Simulation summary

With LAK on r2SCAN geometries, we obtain for a Zn atom (bonded to 4 O; 3.08 Å from the defect) at interstitial H (charge -1; as H on metal; nearest metals Zn at 1.7 Å, Zn at 1.7 Å, Zn at 3.1 Å, Zn at 3.1 Å and Zn at 3.3 Å) in amorphous InGaZnO_x (In/Ga/Zn molar ratio 1/3/6) (remark: such values missed their lab check; a learned potential made the glass; usually not the lowest form at this charge) a quadrupole coupling C_Q of ⁶⁷Zn of -28.7 MHz.

With DD-r2SCAN, we obtain for the C_{Al}–Si_{Al} complex in α-Al2O3 (lowest formation energy configuration for each q) (remark: not checked against measurements) a transition level above valence band (+1/0) of 6.04 eV, a pressure coefficient of the transition level's height above the valence band (+1/0) of 6 meV/GPa and a pressure coefficient of the transition level's depth below the conduction band (+1/0) of 44 meV/GPa.

With r2SCAN ΔSCF on r2SCAN+rVV10 geometries, we obtain for a C atom (bonded to H, 2 C and Y; one of 12 alike) of intact adsorbed Y(EtCp)3 on (101) face of alpha-cristobalite SiO2 carrying 4.9 hydroxyls per square nanometre as single silanols (at a coverage of 0.61/nm²) (remark: its lab check passed, but had no case like this) a core-level C 1s binding energy (from the vacuum level of the adsorbate-free surface, calibrated to one measured line) of 288.90 eV.

Calculations on N-(trimethylsilyl)dimethylamine on clean Au(111) (non-dissociative adsorption, θ = 0.86 nm⁻²) with rev-vdW-DF2 (remark: the same calculation in r2SCAN+rVV10 missed its lab check; the real surface's reconstruction is left out) yield an adsorption energy (negative if bound) of -0.80 eV.

With HSE, we obtain for the O_{N}–O_{N} complex in wurtzite AlN (P6_3mc) (charge -1, spin 1/2, about C1 symmetry, nucleus: Al with 4 N at 1.85 to 1.90 Å, 5.32 Å from the atom with the most spin) (remark: this charge is never the stable one) a quadrupole coupling eQVzz/h of ²⁷Al of -3.22 MHz, a field-gradient asymmetry η of 0.78, a net spin on the atom (in its Voronoi cell) of 0.009 electrons, a net s spin on the atom (in its PAW sphere) of 0.003 electrons, a net p spin on the atom (in its PAW sphere) of 0.003 electrons and a net d spin on the atom (in its PAW sphere) of 0.001 electrons.

With r2SCAN on r2SCAN+rVV10 geometries, we obtain for a C atom (bonded to H, 2 C and Hf; C-C 1.40 to 1.43 Å, C-Hf 2.50 Å; one of 3 alike) of intact adsorbed Hf(MeCp)2Me(OMe) on bare Ru(0001) (coverage 0.63 per nm²) (remark: partly dissociated, with a bond stretched by over 18%; at best metastable, as a reacted form is lower) a Bader charge of C (ground state) of -0.14 e, a Bader charge of C (with the core hole, counting its charge) of -1.29 e, an adsorbate's gain of Bader electrons with the core hole (which overstates the charge transfer) of 0.73 and a range of the initial-state C 1s shifts over the like atoms (highest less lowest) of 0.12 eV.

With rev-vdW-DF2, we obtain for solid K4(OSiMe3)4 (molecular solid, space group: F-43c, formula units per primitive cell: 2) a density of 1.284 g/cm³, a lattice constant of 17.447 Å and a lowest optical phonon wavenumber at Γ of 35 cm-1.

Calculations on a shorted capacitor of polar (Pca21) HfO2 (001) between Ti-ended TiN(111) electrodes (10 cation planes thick, rock-salt TiN strained to fit the film, abrupt single-domain model, polarization counted from cubic fluorite, at the interface that the polarization points toward) with r2SCAN+rVV10 (remark: not checked against measurements) yield a distance from the film's outermost cations to the electrode's first plane of 2.59 Å, a buckling of the electrode's first plane of 0.25 Å, a Bader charge of the nearer half of the electrode of 4.06 e/nm², a mean Bader charge of the film's outermost O of -1.34 e and a greatest height of the film's O beyond its outermost cations of 1.38 Å.